Calculated properties

formula & symmetry & experiment & method & result \\
\hline
HfSiO₄ & P-3m1 & HfSiO4 (amorphous): band gap = 6.0 eV & LAK & computed Eg 3.80 eV \\
TaNbO₅ & P2₁/m & - & PBE & mean atomic volume 14.0 Å³ per atom \\